First-principles data

At the MACE-MPA-0 (machine-learned potential) level, Sc3Ni2Ag [P4/mmm] shows a lowest Γ-point phonon frequency excluding acoustic modes (imaginary reported as negative) of 71.80 cm⁻¹. According to HSE, SrYMg4Pt2 [Amm2] has a lowest Γ-point phonon frequency excluding acoustic modes (imaginary reported as negative) of 55.74 cm⁻¹. At the GGA-PBEsol level, CoInSn [F-43m] shows a lowest Γ-point phonon frequency excluding acoustic modes (imaginary reported as negative) of 148.9 cm⁻¹. According to PET-OMat-S (machine-learned potential), Tl2SnSeTe [P21/m] has a lowest Γ-point phonon frequency excluding acoustic modes (imaginary reported as negative) of 21.46 cm⁻¹. At the GGA-PBEsol level, Ba2GaNbO6 [P4/mmm] (-2.4% uniaxial strain along [100]) shows a lowest Γ-point phonon frequency excluding acoustic modes (imaginary reported as negative) of -155.1 cm⁻¹. At the MACE-MPA-0 (machine-learned potential) level, Pb4TaNbO9 [P3c1] shows a lowest Γ-point phonon frequency excluding acoustic modes (imaginary reported as negative) of -52.73 cm⁻¹. According to CHGNet 0.3.0+D3(BJ) (machine-learned potential), C18H8B2N4O4 [P-1] (P = 3 GPa) (remark: doubtful: the cell isn't fully relaxed) has a lowest Γ-point phonon frequency excluding acoustic modes (imaginary reported as negative) of 58.03 cm⁻¹. At the MACE-MPA-0 (machine-learned potential) level, B5N3As2 [Cm] (remark: doubtful: it relaxed to a cell whose proportions differ from the given one's by over 8%) shows a lowest Γ-point phonon frequency excluding acoustic modes (imaginary reported as negative) of 160.0 cm⁻¹. According to GGA-PBEsol, Mg2Cd3ZnO6 [P2/m] has a lowest Γ-point phonon frequency excluding acoustic modes (imaginary reported as negative) of -77.44 cm⁻¹. At the r²SCAN level, Pd3CuO [Pm-3m] shows a lowest Γ-point phonon frequency excluding acoustic modes (imaginary reported as negative) of 74.22 cm⁻¹. At the GGA-PBEsol level, In2Al3P5 [R3m] shows a lowest Γ-point phonon frequency excluding acoustic modes (imaginary reported as negative) of 44.64 cm⁻¹. At the PET-OMat-S (machine-learned potential) level, Ni9ZnSi2 [P4/mmm] shows a lowest Γ-point phonon frequency excluding acoustic modes (imaginary reported as negative) of 105.1 cm⁻¹. According to WC, a 2D sheet of tungsten disulfide (WS2) has a lowest Γ-point phonon frequency excluding acoustic modes (imaginary reported as negative) of 292.7 cm⁻¹. According to r²SCAN, UCo2 [Fd-3m] (remark: doubtful) has a lowest Γ-point phonon frequency excluding acoustic modes (imaginary reported as negative) of 62.25 cm⁻¹. According to HSE, Sc3Ru2Ga [P4/mmm] has a lowest Γ-point phonon frequency excluding acoustic modes (imaginary reported as negative) of 107.4 cm⁻¹. At the r²SCAN level, TaPdNi2 [P4/mmm] shows a lowest Γ-point phonon frequency excluding acoustic modes (imaginary reported as negative) of 73.57 cm⁻¹.